SiH3 adsorbed on Si-terminated CoSi2(111) precovered with 3.6 CO per nm², 1.12 nm² cell; rev-vdW-DF2; d(Si_ads–Co_surf), shortest: 2.37 Å; shortest silicon-silicon bond from adsorbate to surface: 2.90 Å; Si–H bond length in the adsorbate: 1.50 Å